formula & symmetry & case & method & result \\
\hline
oP10-CrB$_4$ & - & (001)-oriented surface, t$_{film}$ = 8.5 Å & MACE-MPA-0 (machine-learned potential) & surface energy γ 2.77 J/m² \\
Ga$_2$In$_2$TeS$_3$ & Fmm2, orthorhombic & - & MACE-MPA-0 (machine-learned potential) & maximum zone-centre phonon frequency ω$_{max}$ of the modelled cell 336.0 cm⁻¹ \\
Sn$_4$Ge$_3$Si$_9$ & Pm, monoclinic & neutral $\mathrm{V_{Ge}}$ center (next to 2 Ge, 1 Si and 1 Sn), 32-atom simulation cell, with respect to the elemental phases & MACE-MPA-0 (machine-learned potential) & formation energy 1.13 eV \\
La$_2$CaTe$_3$ & P$\bar{3}$m1, trigonal & (10$\bar{1}$0)-oriented surface, t$_{film}$ = 7.8 Å & r2SCAN+SOC & density of states within about 0.2 eV of the Fermi energy 0.998 states/eV per atom \\
PdPt$_6$Fe$_7$ & P4/mmm, tetragonal & $\mathrm{Ru_{Fe}}$ center (site 1 of 4), 14.3% Ru doping & r2SCAN meta-GGA & density of states within about 0.4 eV of the Fermi energy 0.697 states/eV per atom; degree of spin polarisation around E$_F$ -34.23 %; total spin magnetic moment of the cell 21.57 Bohr magnetons; maximum site-projected spin moment 3.200 Bohr magnetons \\
In2Al3Sb5 & Cm & Hg substituting for In, 1 in 6 & r2SCAN+SOC & calculated widest gap in the density of states around E$_F$ 0.729 eV; calculated ε(lowest unoccupied) − ε(highest occupied) 0.000 eV \\
PdIrHf$_4$ & P4/mcc, tetragonal & $\mathrm{Ni_{Pd}}$ center, 1-in-4 replacement & DFT (PBEsol) & density of states within about 0.4 eV of the Fermi energy 1.111 states/eV per atom \\
In3Ga3P5As & Pm & Ge substituting for Ga (site 1 of 3), 1 in 6 & HSE06 hybrid DFT & calculated ε(lowest unoccupied) − ε(highest occupied) 0.000 eV \\
ZnPdZrMg & F$\bar{4}$3m, cubic & (110)-oriented surface, t$_{film}$ = 4.6 Å & r2SCAN meta-GGA & density of states within about 0.2 eV of the Fermi energy 0.608 states/eV per atom \\
AlGeTe3 & - & Ga substituting for Ge in a sheet, 1 in 4 & DFT (PBEsol) & density of states within about 0.4 eV of the Fermi energy 0.368 states/eV per atom \\
In$_5$As$_3$Sb$_2$ & C2/m, monoclinic & (100)-oriented surface, t$_{film}$ = 9.3 Å & r2SCAN meta-GGA & density of states within about 0.2 eV of the Fermi energy 0.452 states/eV per atom \\
Ga$_2$PdPtLa & P4/nmm, tetragonal & (100)-oriented surface, t$_{film}$ = 8.6 Å & HSE06 hybrid DFT & density of states within about 0.2 eV of the Fermi energy 0.512 states/eV per atom \\
Sr2Ag4ZnSn3 & C222 & - & DFT (PBEsol) & unit cell dimension a 6.477 angstrom; unit-cell edge length b 6.512 angstrom; unit-cell parameter c 11.26 angstrom \\
SnSrF$_6$ & R$\bar{3}$, rhombohedral & $\mathrm{Al_{Sn}}$ center, 1-in-4 replacement & r2SCAN meta-GGA & total spin magnetic moment of the cell 1 Bohr magnetons; maximum site-projected spin moment 0.162 Bohr magnetons \\
CuAg$_4$Mg$_5$ & P4/mmm, tetragonal & - & DFT (PBEsol) & density of states within about 0.4 eV of the Fermi energy 0.277 states/eV per atom \\
ZnY$_6$GeN$_8$ & P$\bar{4}$2m, tetragonal & neutral $\mathrm{Zn_{Y}}$ center (site 3 of 3), 32-atom simulation cell, with respect to the elemental phases & r2SCAN+D3(BJ)-ATM & formation energy 5.04 eV \\
SnCu$_2$S$_2$Se & Cmc2$_1$, orthorhombic & (110)-oriented surface, t$_{film}$ = 5.8 Å & HLE17 & IP 6.55 eV \\
Pb4SnS3Se2 & Cm & Bi substituting for Se (next to 6 Pb), 1 in 6 & PET-MAD-S 1.6 (machine-learned potential) & substitution energy E$_{sub}$ 2.11 eV \\
Ni$_4$CoO$_8$ & C2/m, monoclinic & $\mathrm{Pd_{Ni}}$ center (site 3 of 3), 1-in-8 replacement & HSE06 hybrid DFT & total spin magnetic moment of the cell 6 Bohr magnetons; maximum site-projected spin moment 1.577 Bohr magnetons \\
TaHf$_2$Se$_6$ & - & freestanding sheet & r2SCAN meta-GGA & unit cell dimension a 6.367 angstrom; thickness between the outermost atoms 3.170 angstrom \\
Heusler Co$_2$TiSi & - & (110)-oriented surface, t$_{film}$ = 8.0 Å & r2SCAN meta-GGA & nearest-neighbor distance averaged over all atoms 2.408 angstrom; film thickness (nucleus to nucleus) 6.232 angstrom; minimum distance between any two atoms 2.348 angstrom \\
Mo$_2$As$_2$P & Cm, monoclinic & - & PET-OMat-S (machine-learned potential) & bulk modulus B 106 GPa \\
Cu$_2$Zr$_2$Si$_2$AsP & P4mm, tetragonal & neutral $\mathrm{V_{As}}$ center, periodic cell with 32 atoms & r2SCAN meta-GGA & average outward displacement of the defect's nearest neighbors -0.044 angstrom; max. displacement of host atoms 0.119 angstrom \\
Zn$_4$Au$_5$Ge & P4/mmm, tetragonal & neutral $\mathrm{Au_{Zn}}$ center (next to 8 Au, 1 Ge and 5 Zn), 40-atom simulation cell, with respect to the elemental phases & DFT (PBEsol) & formation energy 0.31 eV \\